Calculated properties

pristine (10-10)-oriented slab of wurtzite-phase ZnO, F atom (in ClF2; bonded to Cl, and to Zn of the surface) of reacted ClF3 (split into ClF2 (on O and Zn) and F (on Zn)), adsorbate coverage of 0.75 per nm² by r2SCAN+rVV10 (remark: other products may be lower) → bond distance R(F–Cl) 1.95 Å, d(F–Zn_surf) 2.03 Å, perpendicular height above the outermost heavy atom of the adsorbate-free substrate 1.5 Å